Within r2SCAN, NiCo₃As₃S₅ in R3, No. 146 is found to have a shear modulus of 82.8 GPa, a Young's modulus of 203 GPa, a Poisson ratio of 0.23, a density of 5.90 g/cm³, a hydrostatic bulk modulus of 124 GPa and a universal anisotropy index of 0.13.
Within r²SCAN+rVV10, the rubidium thallium chloride Rb₂TlCl₃ in Immm, No. 71 is found to have a shear modulus of 8.1 GPa, a Young's modulus of 21.5 GPa, a Poisson ratio of 0.33, a density of 3.92 g/cm³, a hydrostatic bulk modulus of 20.6 GPa and a universal anisotropy index of 5.3.